First-principles data

HSE06 run on Rh3Al (P4/mbm) finished: near-Fermi-level density of states (DOS, window half-width ≈ 0.4 eV) = 0.524 states/eV per atom
r2SCAN+SOC run on Ca2Pt4Al3Si (P-4m2) finished: near-Fermi-level density of states (DOS, window half-width ≈ 0.4 eV) = 0.433 states/eV per atom
r2SCAN run on HfTi5Nb2N8 (I4/mmm), neutral N self-interstitial, 32-atom host supercell finished: near-Fermi-level density of states (DOS, window half-width ≈ 0.4 eV) = 0.394 states/eV per atom
WC run on Ir7Cu (Fm-3m) finished: near-Fermi-level density of states (DOS, window half-width ≈ 0.4 eV) = 1.199 states/eV per atom
WC run on Ti5O9 (P-1), Ca substituting for Ti (site 5 of 6), 1 in 10 finished: near-Fermi-level density of states (DOS, window half-width ≈ 0.4 eV) = 0.362 states/eV per atom, spin polarization near the Fermi level = 16.44 %, total spin moment ms of the cell = 0.899 Bohr magnetons, maximum spin magnetic moment on a single atom = 0.437 Bohr magnetons
LDA run on HfRh6Sb (P4/mmm) finished: near-Fermi-level density of states (DOS, window half-width ≈ 0.4 eV) = 0.783 states/eV per atom
HSEsol run on Hf2V3Pt (R-3m), Zn substituting for Pt, 1 in 4 finished: near-Fermi-level density of states (DOS, window half-width ≈ 0.4 eV) = 0.600 states/eV per atom
PBEsol run on theta-tantalum mononitride (P-6m2), As at the Ta position, on 1 of 18 sublattice sites finished: near-Fermi-level density of states (DOS, window half-width ≈ 0.4 eV) = 0.107 states/eV per atom
r2SCAN run on ZrTiTa2Si8 (C2), V substituting for Ta, 1 in 6 finished: near-Fermi-level density of states (DOS, window half-width ≈ 0.4 eV) = 0.399 states/eV per atom
r2SCAN run on CaPd7 (Fm-3m), Au substituting for Pd (next to 12 Pd), 1 in 28 finished: near-Fermi-level density of states (DOS, window half-width ≈ 0.4 eV) = 1.080 states/eV per atom
r2SCAN+SOC run on Ba2Pd4AuSn3 (P-4m2) finished: near-Fermi-level density of states (DOS, window half-width ≈ 0.4 eV) = 0.514 states/eV per atom
PBEsol run on La6In2NO (Fm-3m), neutral C in an interstitial position, 40-atom host supercell finished: near-Fermi-level density of states (DOS, window half-width ≈ 0.4 eV) = 0.574 states/eV per atom
HISS run on Ta2Ru5Al3 (P-1) finished: near-Fermi-level density of states (DOS, window half-width ≈ 0.4 eV) = 0.291 states/eV per atom
PBEsol run on gamma′-trinickel aluminide, Au at the Al position, on 1 of 8 sublattice sites finished: near-Fermi-level density of states (DOS, window half-width ≈ 0.4 eV) = 1.072 states/eV per atom, spin polarization near the Fermi level = -26.51 %, maximum spin magnetic moment on a single atom = 0.284 Bohr magnetons
sX-LDA run on MgYNiCu (F-43m) finished: near-Fermi-level density of states (DOS, window half-width ≈ 0.4 eV) = 0.550 states/eV per atom
r2SCAN+SOC run on BaSbAs2 (C2/m), In at the Sb position, on 1 of 8 sublattice sites finished: near-Fermi-level density of states (DOS, window half-width ≈ 0.4 eV) = 0.173 states/eV per atom
r2SCAN run on Cr8Sn (I4/mmm) finished: near-Fermi-level density of states (DOS, window half-width ≈ 0.4 eV) = 0.691 states/eV per atom
SG4 run on CaTl3 (Pm-3m), neutral B interstitial, 32-atom cell finished: near-Fermi-level density of states (DOS, window half-width ≈ 0.4 eV) = 0.545 states/eV per atom
HSE06 run on La2Pt4Al3Si (P-4m2), Ni at the Pt position (site 1 of 3), on 1 of 16 sublattice sites finished: near-Fermi-level density of states (DOS, window half-width ≈ 0.4 eV) = 0.483 states/eV per atom
PBEsol run on Ir2Rh (I41/amd) finished: near-Fermi-level density of states (DOS, window half-width ≈ 0.4 eV) = 1.052 states/eV per atom
r2SCAN+rVV10 run on In4Sb2Te9 (C2/m) finished: near-Fermi-level density of states (DOS, window half-width ≈ 0.4 eV) = 0.237 states/eV per atom
OFR2 run on Y5HfN6 (C2/m), neutral Y-site vacancy (site 3 of 3), 36-atom host supercell finished: near-Fermi-level density of states (DOS, window half-width ≈ 0.4 eV) = 0.048 states/eV per atom
r2SCAN+SOC run on ordered Ta0.5Nb0.5C (P4/nmm), neutral Ta-site vacancy, 32-atom host supercell finished: near-Fermi-level density of states (DOS, window half-width ≈ 0.4 eV) = 0.303 states/eV per atom
rVV10 run on Mn7FeAl8 (Fd-3m), dopants on mutually distant sites finished: near-Fermi-level density of states (DOS, window half-width ≈ 0.4 eV) = 0.901 states/eV per atom, spin polarization near the Fermi level = -68.49 %, total spin moment ms of the cell = 26.34 Bohr magnetons, maximum spin magnetic moment on a single atom = 2.186 Bohr magnetons